DFT results

crystal, space group, case, experiment, functional, result
MgAl2O4 spinel, -, uniaxially strained by +1% along [110], "unstrained MgAl2O4 (Fd-3m): static permittivity 8.5 (ceramic, microwave frequency)", PBEsol, static dielectric constant ε_0 8.4
AgHg2GaSe4, I-42m, -, -, r²SCAN, mass density 6.837 g/cm3; mean NN distance 2.517 Å; a 6.093 Å; lattice constant c 11.71 Å; average Ga-site bond length (4 nearest neighbors) 2.425 Å